Calculated properties

When Sr2ZrPbO6 (Pmna) is calculated with r²SCAN, the total energy with respect to the C2/m-ordered phase is 3.781 meV atom⁻¹.
We ran r2SCAN+D3(BJ) on TiHfSe<sub>4</sub> (No. 5) and found that its total energy with respect to the C2/m-ordered phase is 0.014 meV atom⁻¹.
We ran r²SCAN on gallium orthoniobate (GaNbO<sub>4</sub>) (No. 1) (P1 ordering, 59% unlike pairs) and found that its total energy with respect to the C2/m-ordered phase is 93.31 meV atom⁻¹.
When Ba<sub>2</sub>OHI (No. 1) is calculated with GGA-PBEsol (remark: doubtful: it relaxed to a cell whose proportions differ from the given one's by over 8%), the total energy with respect to the C2/m-ordered phase is 45.39 meV atom⁻¹.